Q: What does BEEF-vdW on rev-vdW-DF2 geometries give for an ordered monolayer of the thiol C12H10S (R-SH → RS* + ½ H2, R = biphenyl-4-yl) on clean copper (111) surface (4.55 molecules per square nanometre, with 2 in the computational cell) (remark: not checked against measurements; without the metal adatoms that real thiolates bind)?
A: The reaction energy per molecule (from the uncoated surface and the gas, negative if favourable) is -1.11 eV.

Task: estimate the BEEF-vdW on rev-vdW-DF2 geometries result for an ordered monolayer of the alkyne C14H26 (Si-H* + R-C≡CH → Si-CH=CHR*, R = dodecyl) on (111)-oriented silicon passivated with one hydrogen atom on each topmost atom (3.91 molecules per square nanometre, with 2 in the computational cell) (remark: not checked against measurements).
Answer: reaction energy per molecule (from the uncoated surface and the gas, negative if favourable) -2.68 eV

Q: What does BEEF-vdW on rev-vdW-DF2 geometries give for an ordered monolayer of the thiol C7H8S (R-SH → RS* + ½ H2, R = benzyl) on clean ruthenium (0001) surface (4.54 molecules per square nanometre, with 2 in the computational cell) (remark: not checked against measurements)?
A: The reaction energy per molecule (from the uncoated surface and the gas, negative if favourable) is -1.82 eV and the work function of the uncoated surface is 5.23 eV.

Q: What does optB88-vdW on rev-vdW-DF2 geometries give for an ordered monolayer of the phosphonic acid C6H7O3P (R-PO(OH)2 → RPO3* + H2, R = phenyl) on unfunctionalized TiN(100) (4.48 molecules per square nanometre, with 2 in the computational cell) (remark: not checked against measurements)?
A: The reaction energy per molecule (from the uncoated surface and the gas, negative if favourable) is -3.37 eV.

Q: What does optB88-vdW on rev-vdW-DF2 geometries give for an ordered monolayer of the carboxylic acid C12H24O2 (R-COOH → RCOO* + ½ H2, R = undecyl) on clean molybdenum (110) surface (4.77 molecules per square nanometre, with 1 in the computational cell) (remark: not checked against measurements; a carboxylate has bent over, and binds through its carbon too)?
A: The reaction energy per molecule (from the uncoated surface and the gas, negative if favourable) is -3.56 eV.

Task: estimate the rev-vdW-DF2 result for an ordered monolayer of the phosphonic acid C11H23O3P (R-PO(OH)2 → RPO3H* + H*, R = undec-10-enyl, H* on a surface anion) on bare (-111) surface of the monoclinic polymorph of HfO2 (2.29 molecules per square nanometre, with 1 in the computational cell) (remark: not checked against measurements; protons moved, so the layer isn't quite the equation's product).
Answer: reaction energy per molecule (from the uncoated surface and the gas, negative if favourable) -4.31 eV and reaction energy per area (from the uncoated surface and the gas, negative if favourable) -9.9 eV/nm²

Q: What does r²SCAN+rVV10 on rev-vdW-DF2 geometries give for an ordered monolayer of the thiol C11H24S (R-SH → RS* + ½ H2, R = undecyl) on clean platinum (111) surface (5 molecules per square nanometre, with 1 in the computational cell) (remark: not checked against measurements)?
A: The reaction energy per molecule (from the uncoated surface and the gas, negative if favourable) is -2.43 eV and the work function of the uncoated surface is 5.84 eV.

Q: What does optB88-vdW on rev-vdW-DF2 geometries give for an ordered monolayer of the silanetriol C11H26O4Si (O-H* + R-Si(OH)3 → O-Si(OH)2R* + H2O, R = 11-hydroxyundecyl) on (0001)-oriented alpha-quartz SiO2 substrate with 9.7 geminal surface hydroxyls per nm² (4.87 molecules per square nanometre, with 1 in the computational cell) (remark: not checked against measurements; the silanes aren't cross-linked; includes a rearrangement of the surface)?
A: The reaction energy per molecule (from the uncoated surface and the gas, negative if favourable) is -1.83 eV.

Task: estimate the rev-vdW-DF2 result for an ordered monolayer of the carboxylic acid C13H26O2 (R-COOH → RCOO* + ½ H2, R = dodecyl) on clean gold (111) surface (3.92 molecules per square nanometre, with 2 in the computational cell) (remark: not checked against measurements; without the herringbone reconstruction).
Answer: reaction energy per molecule (from the uncoated surface and the gas, negative if favourable) -0.65 eV, reaction energy per area (from the uncoated surface and the gas, negative if favourable) -2.5 eV/nm² and work function of the uncoated surface 5.49 eV

Q: What does BEEF-vdW on rev-vdW-DF2 geometries give for an ordered monolayer of the thiol C6H6S (R-SH → RS* + H*, R = phenyl, H* on a surface anion) on clean anatase TiO2(101) surface (5.17 molecules per square nanometre, with 2 in the computational cell) (remark: not checked against measurements)?
A: The reaction energy per molecule (from the uncoated surface and the gas, negative if favourable) is -0.09 eV.

Q: What does optB88-vdW on rev-vdW-DF2 geometries give for an ordered monolayer of the aminosilane C8H21NSi (O-H* + R-SiMe2(NMe2) → O-SiMe2R* + HNMe2, R = butyl) on hydroxylated α-Al2O3(0001) (15.3 bridging OH/nm²) (2.56 molecules per square nanometre, with 2 in the computational cell) (remark: not checked against measurements)?
A: The reaction energy per molecule (from the uncoated surface and the gas, negative if favourable) is -0.86 eV.

Task: estimate the BEEF-vdW on rev-vdW-DF2 geometries result for an ordered monolayer of the alcohol C10H5F17O (R-OH → RO* + H*, R = 1H,1H,2H,2H-perfluorodecyl, H* on a surface anion) on unfunctionalized Cu2O(111) (1.61 molecules per square nanometre, with 1 in the computational cell) (remark: not checked against measurements; a non-stoichiometric surface may be more stable; protons moved, so the layer isn't quite the equation's product; includes a rearrangement of the surface; the reference surface relaxed to a lower form).
Answer: reaction energy per molecule (from the uncoated surface and the gas, negative if favourable) -1.61 eV

Task: estimate the BEEF-vdW on rev-vdW-DF2 geometries result for an ordered monolayer of the sulfonic acid C12H26O3S (R-SO3H → RSO3* + ½ H2, R = dodecyl) on clean tungsten (110) surface (3.54 molecules per square nanometre, with 1 in the computational cell) (remark: not checked against measurements).
Answer: reaction energy per molecule (from the uncoated surface and the gas, negative if favourable) -2.79 eV and work function of the uncoated surface 5.06 eV

Q: What does optB88-vdW on rev-vdW-DF2 geometries give for an ordered monolayer of the thiol C18H38S (R-SH → RS* + H*, R = octadecyl, H* on a surface anion) on bare (-111) surface of the monoclinic polymorph of ZrO2 (4.51 molecules per square nanometre, with 2 in the computational cell) (remark: not checked against measurements; protons moved, so the layer isn't quite the equation's product)?
A: The reaction energy per molecule (from the uncoated surface and the gas, negative if favourable) is -3.22 eV.

Q: What does rev-vdW-DF2 give for an ordered monolayer of the alkene C10H20 (Ge-H* + R-CH=CH2 → Ge-CH2CH2R*, R = octyl) on H:Ge(100)-(2×1) with one Ge–H bond per dimer atom (3.13 molecules per square nanometre, with 1 in the computational cell) (remark: not checked against measurements)?
A: The reaction energy per molecule (from the uncoated surface and the gas, negative if favourable) is -1.97 eV and the reaction energy per area (from the uncoated surface and the gas, negative if favourable) is -6.1 eV/nm².

Task: estimate the r²SCAN+rVV10 on rev-vdW-DF2 geometries result for an ordered monolayer of the thiol C12H23F3S (R-SH → RS* + ½ H2, R = 12,12,12-trifluorododecyl) on bare Co(0001) (3.17 molecules per nm², 1 per cell) (remark: not checked against measurements).
Answer: reaction energy per molecule (from the uncoated surface and the gas, negative if favourable) -2.82 eV and work function of the uncoated surface 5.11 eV

Task: estimate the BEEF-vdW on rev-vdW-DF2 geometries result for an ordered monolayer of the carboxylic acid C9H18O2 (R-COOH → RCOO* + ½ H2, R = octyl) on bare Ta(110) (4.35 molecules per nm², 1 per cell) (remark: not checked against measurements; a carboxylate has bent over, and binds through its carbon too).
Answer: reaction energy per molecule (from the uncoated surface and the gas, negative if favourable) -3.30 eV